Simulation summary

Compound; Symmetry; Case; Theory; Remark; Result
second transition state in the aqueous oxidation of the Si-Si bond of SiHF-Si on an edge of a ten-atom cage cut from silicon and capped with H, as on a (100) face (a cluster model of silicon) by peracetic acid with HF; -; "3 further explicit waters, etchant at 1 mol/L, its parts already together, multistep oxidation; at this point: Si-O forms, Si-Si breaks, O-O breaks and H transfer"; ωB97M-V/SMD//B3LYP-D4; -; "Si-Si Wiberg bond order (bond to the leaving group) 0.72; intrinsic atomic orbital charge on the central Si 0.88 e; intrinsic atomic orbital charge on the leaving Si 0.01 e"
trivalent silicon defect bonded to three oxygen atoms near the SiO2/Si(001) interface in model 3; -; 3.6 Å into the amorphous SiO2 from interface 2, total charge 0, reaction: Si-H + HCl → Si-Cl + H2; r²SCAN + harmonic transition-state theory; "one path at one site in one model; only H's modes are counted; no tunnelling; not checked against measurements"; "kinetic isotope effect on the forward rate, hydrogen over deuterium (at 125 °C) 2.4; kinetic isotope effect on the forward rate, hydrogen over deuterium (at 400 °C) 1.9; kinetic isotope effect on the reverse rate, hydrogen over deuterium (at 125 °C) 2.1; kinetic isotope effect on the reverse rate, hydrogen over deuterium (at 400 °C) 2.1"
2×1-reconstructed Si(001) with all other surface sites terminated by H; -; "reaction C3H7* → H* + C3H6(g) (β-hydride elimination; the group's β H atom goes to the Si atom that bore the alkyl) at the two atoms of one dimer (Si-C3H7 and Si-H), cell area 2.36 nm²"; r²SCAN+rVV10; -; "change in the cell's outward dipole (at the transition state, from the surface before the step) 0.39 e Å; Hirshfeld charge of the reacting Si atom (at the transition state) 0.12 e; Hirshfeld charge of the reacting H atom (at the transition state) -0.10 e; change in the cell's outward dipole (after the step, with any gaseous product gone, from the surface before the step) -0.14 e Å"
OH-terminated anatase TiO2(001) (4.7 terminal OH nm⁻²); -; "O atom (in C11H19O2Ti; bonded to H and Ti, and to Ti of the surface) of the adsorbed product of the step O-Ti(C5Me5)(OMe)2* + H2O → O-Ti(C5Me5)(OH)(OMe)* + MeOH (earlier: Ti(C5Me5)(OMe)3 binds at O-H and loses OMe as MeOH), adsorbate coverage of 0.78 per nm²"; PBEsol ΔSCF on r²SCAN+rVV10 geometries; "its lab check passed, but had no case like this; the real surface's full reconstruction is left out; the product may have lower forms"; "core-level O 1s binding energy (from the vacuum level of the adsorbate-free surface, calibrated to one measured line) 537.49 eV; core-level O 1s binding-energy shift (relative to the substrate's own line) 1.81 eV"
interstitial H in amorphous In-Si oxide (In:Si = 5:1); -; 155-atom sample no. 1, Fermi level at the conduction band minimum, against ½H2; DD-PBE0; "a learned potential made the glass; not checked against measurements"; "formation energy at the most stable site (charge +1) -0.86 eV; formation energy at the most stable site (charge -1, counting only the hydride at -1) 0.13 eV"
Ca_i in amorphous Zn2SiO4; -; total cell charge 0, mean over cells of the lowest-energy site; DD-PBE0 on r²SCAN geometries; "not checked against measurements; a learned potential made the glass; the glass settled further in some cells"; solution energy (against a free Ca atom) -4.32 eV
amorphous InGaZnO4 surface with 6.9 OH groups per square nanometer; -; "reaction O-SiMe2(NMe2)* + H2O → O-SiMe2(OH)* + HNMe2 (co-reactant's ligand exchange; following O-H* + SiMe2(NMe2)2 → O-SiMe2(NMe2)* + HNMe2; the grafted Si is bonded to one O of the surface), cell area 1.16 nm²"; HSE06-D3(BJ)//r²SCAN+rVV10; "not checked against measurements; one patch of a glass that a learned potential made; the by-product is still bonded"; reaction energy (from the separated reactants to the adsorbed products, before desorption) 0.31 eV
shorted metal-ferroelectric-metal structure of Pca2_1 Hf0.5Zr0.5O2(001) with O-terminated IrO2(100) as top and bottom electrodes; -; 8 cation planes thick, ordered alloy, rutile IrO2 strained to fit the film, abrupt single-domain model, polarization counted from cubic fluorite, with 1/2 O added and 1/2 H added for each outermost cation at its top interface, at the top electrode; TASK on r²SCAN+rVV10 geometries; "the same calculation in r2SCAN+rVV10 missed its lab check; sensitive to spin; includes any change in the interface's bonding"; change in the electron barrier on polarization switching (pointing away from the electrode minus toward it) 0.06 eV
H_i defect in amorphous In-Si-Zn oxide, cation ratio In:Si:Zn = 3:1:2; -; Δμ = 0 relative to ½H2, EF = CBM, sample 4 with 145 atoms; DD-PBE0; "a learned potential made the glass; the activation energy is too high, to judge by measurements on In-Ga-Zn oxides"; lowest formation energy plus long-range migration barrier (charge +1) 0.63 eV
amorphous In-Zn oxide (In:Zn = 1:2); -; "O atom (bonded to 3 In and 1 Zn; 3.41 Å from the defect) at an O vacancy (charge 0; the missing O was bonded to 4 Zn; nearest metals Zn at 1.6 Å, Zn at 1.7 Å, Zn at 1.8 Å, Zn at 2.4 Å and Zn at 3.4 Å)"; LAK on r²SCAN geometries; "such values missed their lab check; a learned potential made the glass"; quadrupole coupling C_Q of ¹⁷O -1.64 MHz
zinc-blende GaP; F-43m; Zn on Ga's site next to interstitial H, charge -1, spin 1/2, about Cs symmetry, nucleus: P with 4 Ga at 2.36 to 2.38 Å, 2.38 Å from the atom with the most spin, mean of 2 alike; HSE06; "this charge is never the stable one; the isotropic part lacks core polarization"; "principal ³¹P hyperfine value (smallest in size) 58.0 MHz; principal ³¹P hyperfine value (middle in size) 59.7 MHz; principal ³¹P hyperfine value (largest in size) 86.7 MHz"
cubic dysprosium oxide; -; interstitial iron (Fe_i); r²SCAN with HSE06 band edges; "a lower state may be missing; a charge may not be stable; the carriers may be the host's own"; highest stable charge 5 e
iridium monosilicide (IrSi); Pnma, orthorhombic; iodine interstitial migration, in its stable configuration I displaces Si and occupies its site, along [001], where diffusion is fastest, HI and H2 partial pressures of 1 bar each, dilute limit assumed, compound formation neglected; RPBE + harmonic transition-state theory on rescaled r²SCAN geometries and vibrations; "not checked against measurements; the lowest interstitial has a host atom off its site, which may take a high barrier to reach; the small cell strains the interstitial, raising its energy; the small cell strains the saddle, raising its energy; one saddle of the network is mostly a move of host atoms, with an assumed prefactor; a lower path may have been missed; reaching this path from the most stable site may cost more"; "log10 of the permeability in atoms/(m s) (100 °C) -98.2; log10 of the permeability in atoms/(m s) (400 °C) -47.0; log10 of the permeability in atoms/(m s) (800 °C) -23.3"
amorphous In-Ga oxide (In:Ga = 1:1); -; "O atom (bonded to 2 In and 1 Ga; to 1 In and 2 Ga without the defect; 2.62 Å from the defect) at interstitial H (charge +1; as a hydroxyl; nearest metals In at 2.5 Å, In at 2.6 Å, In at 2.7 Å, Ga at 2.8 Å and Ga at 2.8 Å)"; r²SCAN; "not checked against measurements; a learned potential made the glass; includes a lasting rearrangement of the glass; without the cell's charged background, about 0.2 eV higher per unit of positive charge; with the core hole its sign may differ"; "initial-state O 1s binding-energy shift (relative to its element's mean in the defect-free film) -0.27 eV; initial-state O 1s binding-energy shift (relative to the same atom without the defect) -0.10 eV"
amorphous SiO2 with 2.1 OSiMe3 and 2.1 OH per nm²; -; "surface C atom (bonded to 3 H, and to B of the adsorbate; 0.3 Å below the adsorbate-free surface's top heavy atom) beside reacted BCl3 (split into CH3BCl2 (with CH3 from the slab, with no bond to the surface) and Cl (on Si)), coverage 0.69 per nm²"; r²SCAN on r²SCAN+rVV10 geometries; "one small patch, and a learned potential made the glass; the surface is metastable, as it has a lower form; other products may be lower"; "Bader charge of C (ground state) -0.70 e; Bader charge of C (with the core hole, counting its charge) -1.44 e"
substitutional Si on the Al sublattice at the NiAl(110)/N-terminated wurtzite AlN(000-1) coincidence interface; -; Al replaced by a solute atom 3.0 Å from the interface, coverage one solute per 0.93 nm², 8 and 11 surface cells matched, relative rotation 12.4°, AlN strained 3.7% and -2.7%; r²SCAN; "not checked against measurements; an idealized interface, with no sites tried inside the AlN"; segregation energy from a substitutional site in bulk NiAl (negative if bound) -0.37 eV
amorphous InGaO_x (In/Ga = 2/1); -; "In atom (bonded to 6 O; 2.55 Å from the defect) at interstitial H (charge +1; as a hydroxyl; nearest metals In at 2.5 Å, In at 2.6 Å, In at 2.8 Å, Ga at 2.8 Å and In at 3.1 Å)"; HSE06 on r²SCAN geometries; "such values missed their lab check, which had only other elements; a learned potential made the glass"; quadrupole coupling C_Q of ¹¹⁵In 118 MHz
β-Si3N4(0001) with 6.0 NH2 and 6.0 NH per nm²; -; band of the symmetric N-C stretch of CH3 bonded to N (2 modes per cell) at the reacting site before the step N-Hf(NH2)(NMe2)2* + NH3 → N-Hf(NH2)2(NMe2)* + HNMe2 (earlier: Hf(NMe2)4 binds at N-H and loses NMe2 as HNMe2, then NH3 replaces the grafted group's NMe2 with NH2, releasing HNMe2), 1.5 nm² cell; r²SCAN+rVV10; such values missed their lab check in r2SCAN+rVV10; "harmonic wavenumber (intensity-weighted mean) 982 cm-1; harmonic wavenumber with D in place of H 840 cm-1"
aqueous conversion of [TeO2(H3SiO4)(OH)3]²⁻ (octahedral, singlet, ligand bound by 1 O, protonated at O ×3) to [TeO(H2SiO4)(OH)4]²⁻ (octahedral, singlet, ligand bound by 1 O, protonated at O ×2); -; "balanced by liquid water; ligand, in any protonation state: silicate"; r²SCAN-D4/SMD//B3LYP-D4 with no outer waters; not checked against measurements; standard Gibbs energy change at 25 °C 6.3 kJ/mol
amorphous In-Zn oxide (In:Zn = 1:1); -; "O atom (bonded to 2 In and 1 Zn; to 3 In and 1 Zn without the defect; 3.63 Å from the defect) at an O vacancy with one H 2.2 Å away (charge -1; as H on metal; the missing O was bonded to 2 In and 1 Zn; the metals nearest to the vacant site are In at 1.6 Å, In at 1.8 Å, Zn at 2.3 Å, In at 3.2 Å and In at 3.3 Å)"; LAK on r²SCAN geometries; "such values missed their lab check; a learned potential made the glass; the structure isn't a minimum in HSE06; it may ionize in a larger cell; metals trap two of the electrons, and in HSE06 such forms are almost never as stable as charge +1; the sign means little, as η is near 1"; quadrupole coupling C_Q of ¹⁷O -3.12 MHz
gaseous FeCl2; -; name: iron dichloride; binary-encounter-Bethe (BEB) theory on Hartree-Fock orbitals with an ωB97M-V threshold; not checked against measurements; "total electron-impact ionization cross section at 12 eV 0.0229 Å²; total electron-impact ionization cross section at 15 eV 1.17 Å²"
Si/Ni(100) (single adatom); -; -; transition-state theory on r²SCAN+rVV10 with RPBE's prefactor; this method missed its lab check on barriers; "rate per path of hopping in the easiest direction (25 °C) 2.7e-05 s⁻¹; rate per path of hopping in the easiest direction (100 °C) 0.085 s⁻¹; rate per path of hopping in the easiest direction (250 °C) 850 s⁻¹; rate per path of hopping in the easiest direction (400 °C) 140000 s⁻¹"
AlInP2; P-4m2, tetragonal; substitutional boron impurity at the phosphorus site (B_P), dopant-favourable growth limit, (Δμ_B, Δμ_P) = (-0.25, -0.76) eV with respect to the elements; r²SCAN with HSE06 band edges; not checked against measurements; formation energy with Fermi level in mid gap 2.77 eV
bare (110) surface of InAs; -; etch step CHF3(g) → CHF2 (on 1 As) + F (on 1 In) (CHF3 breaking its C-F bond), cell area 1.57 nm²; transition-state theory on r²SCAN+rVV10; not checked against measurements; "log10 of the rate of crossing the barrier in s⁻¹ (from the gas at 1 Torr, per free site, 25 °C) -14.4; log10 of the rate of crossing the barrier in s⁻¹ (from the gas at 1 Torr, per free site, 250 °C) -7.5; log10 of the rate of crossing the barrier in s⁻¹ (from the gas at 1 Torr, per free site, 600 °C) -3.6; log10 of the rate constant of crossing the barrier in s⁻¹ (from the adsorbed state, 25 °C) -8.9; log10 of the rate constant of crossing the barrier in s⁻¹ (from the adsorbed state, 250 °C) -0.1; log10 of the rate constant of crossing the barrier in s⁻¹ (from the adsorbed state, 600 °C) 4.6"